{"formula": "CuCNS", "sg": "#186", "case": "Ni_Cu, 1/8 substitution", "xc": "DFT (PBEsol)", "substitutional energy [eV]": 0.43}
{"formula": "MgY2ScC", "sg": "#123", "xc": "r2SCAN meta-GGA", "near-Fermi-level density of states (DOS, window half-width ≈ 0.4 eV) [states/eV per atom]": 0.837}
{"formula": "AgSO4", "sg": "#82", "xc": "MACE-MPA-0 (machine-learned potential)", "remark": "doubtful: it relaxed to a cell whose proportions differ from the given one's by over 8%", "K0 [GPa]": 16}
{"formula": "InGa6P7", "sg": "R3m", "case": "neutral Ga vacancy (site 5 of 6), 42-atom cell, from the pure elements", "xc": "DFT (PBEsol)", "remark": "doubtful", "formation enthalpy [eV]": 4.31}
{"formula": "FeCo2Ni2", "sg": "#166", "xc": "PBEsol+DMFT", "maximum PM-phase persistent d-shell moment [μ_B]": 1.929, "largest equal-time local magnetic moment of any d shell [μ_B]": 2.441}
{"formula": "ordered InP0.25As0.75", "sg": "#31", "xc": "HSE06 hybrid DFT", "calculated energy band gap [eV]": 0.53}
{"formula": "CaS2O6", "sg": "#146", "xc": "OFR2", "CBM effective mass [m0]": 0.94}
{"formula": "Bi4Sb2SeTe8", "case": "2D form", "xc": "MS1", "calculated largest spacing between adjacent energy levels near the Fermi level [eV]": 0.756, "calculated energy separation between the highest filled and lowest empty states [eV]": 0.756}
{"formula": "Mg7TiH16", "sg": "#225", "case": "neutral Ti_Mg (site 2 of 2), 24 atoms/cell", "xc": "r2SCAN meta-GGA", "average outward movement of the atoms coordinating the defect site [angstrom]": -0.082, "maximum change in position of a host atom [angstrom]": 0.089}
{"formula": "Cu2HfP2", "sg": "#164", "xc": "AM05", "near-Fermi-level density of states (DOS, window half-width ≈ 0.4 eV) [states/eV per atom]": 0.162}
{"formula": "YRu4Sn6 (001)", "sg": "#121", "case": "14.7 Å thick film", "xc": "BEEF-vdW", "electron work function [eV]": 4.76}
{"formula": "CsHSe", "sg": "#2", "xc": "r2SCAN0", "calculated largest spacing between adjacent energy levels near the Fermi level [eV]": 4.713, "calculated energy separation between the highest filled and lowest empty states [eV]": 4.713}
{"formula": "Ti5Nb3C4", "sg": "Cm", "case": "neutral Ti vacancy (site 3 of 4), 24-atom cell", "xc": "SOGGA", "near-Fermi-level density of states (DOS, window half-width ≈ 0.4 eV) [states/eV per atom]": 0.579}
{"formula": "pyrochlore-type In2Si2O7", "case": "Hg_In, 1/8 substitution", "xc": "mBJ", "net spin magnetization integrated over the cell [μ_B]": 1, "maximum site-projected spin moment [μ_B]": 0.169}
{"formula": "In3S4", "sg": "#141", "case": "Pb_In (6-fold site), 1/12 substitution", "xc": "HSE06 hybrid DFT", "substitutional energy [eV]": -0.24}
{"formula": "MoNi3", "sg": "#194", "case": "Co_Mo, 1/6 substitution", "xc": "AM05", "remark": "doubtful: it includes the strain energy of another functional's geometry", "substitutional energy [eV]": 0.15}
{"formula": "Sc4Rh2Ga", "sg": "#166", "case": "Zn_Ga, 1/4 substitution", "xc": "r2SCAN+SOC", "substitutional energy [eV]": 0.63}
{"formula": "ZrTi3C2", "sg": "P-3m1", "case": "neutral Zr vacancy, 36-atom cell, from the pure elements", "xc": "r2SCAN+D3(BJ)-ATM", "formation enthalpy [eV]": 5.05}
{"formula": "NaZnSeH", "sg": "#166", "xc": "WC", "calculated largest spacing between adjacent energy levels near the Fermi level [eV]": 1.960, "calculated energy separation between the highest filled and lowest empty states [eV]": 1.960}
{"formula": "LaGa4Al", "sg": "Cmcm", "case": "(110) surface, 12.9 Å film", "xc": "r2SCAN meta-GGA", "mean nearest-neighbour distance [angstrom]": 2.671, "slab thickness between the outermost nuclei [angstrom]": 11.47, "closest atom–atom distance [angstrom]": 2.509}
{"formula": "La2NiGa6", "sg": "Fm-3m", "case": "(110) surface, 9.4 Å film", "xc": "HSE06 hybrid DFT", "near-Fermi-level density of states (DOS, window half-width ≈ 0.2 eV) [states/eV per atom]": 0.316}
{"formula": "TlMnAsI6", "sg": "#149", "case": "neutral Mn_i, supercell size: 27 atoms, reference: pure elements", "xc": "DFT-LDA", "remark": "doubtful: it includes the strain energy of another functional's geometry", "formation enthalpy [eV]": 1.14}
{"formula": "Pt4Pd3Ni", "sg": "#12", "case": "neutral Ni_Pd (next to 2 Ni, 2 Pd and 8 Pt), 32 atoms/cell", "xc": "r2SCAN meta-GGA", "near-Fermi-level density of states (DOS, window half-width ≈ 0.4 eV) [states/eV per atom]": 1.130, "spin polarization near the Fermi level [%]": -23.95, "net spin magnetization integrated over the cell [μ_B]": 12.77, "maximum site-projected spin moment [μ_B]": 1.199}
{"formula": "6R-TaSe2", "sg": "#160", "case": "Sn_Se (site 4 of 4), x_Sn = 25%", "xc": "optB88-vdW", "near-Fermi-level density of states (DOS, window half-width ≈ 0.4 eV) [states/eV per atom]": 0.484}
{"formula": "FePt6Pd", "sg": "#123", "case": "neutral v_Pd, 32 atoms/cell", "xc": "r2SCAN meta-GGA", "average outward movement of the atoms coordinating the defect site [angstrom]": -0.049, "maximum change in position of a host atom [angstrom]": 0.057}
{"formula": "LaYAuZn", "sg": "#99", "xc": "PET-MAD-S 1.6 (machine-learned potential)", "formation energy from the elements [eV per atom]": -0.61}
{"formula": "KLiHgF6", "sg": "#149", "xc": "PET-MAD-S 1.6 (machine-learned potential)", "lowest zone-center optical phonon frequency (negative if imaginary) [cm^-1]": 88.52}
{"formula": "AlB2-type YB2", "case": "Cr_Y, 1/8 substitution", "xc": "DFT-LDA", "remark": "doubtful: it includes the strain energy of another functional's geometry", "substitutional energy [eV]": 1.79}
{"formula": "La2ZnN2", "sg": "#139", "case": "P_N, 1/10 substitution", "xc": "HSE06 hybrid DFT", "near-Fermi-level density of states (DOS, window half-width ≈ 0.4 eV) [states/eV per atom]": 0.255}
{"formula": "ThCuPO (100)", "sg": "#129", "case": "7.7 Å thick film", "xc": "MACE-MPA-0 (machine-learned potential)", "γ_surf [J m⁻²]": 1.20}
{"formula": "CaPt2AlGe", "sg": "P4/nmm", "case": "(100) surface, 6.1 Å film", "xc": "DFT (PBEsol)", "electron work function [eV]": 4.01}
{"formula": "perovskite YTiO3", "sg": "Pnma", "case": "Mo substituting for Ti, 1 in 8", "xc": "WC", "remark": "doubtful: it includes the strain energy of another functional's geometry", "substitutional energy [eV]": 4.20}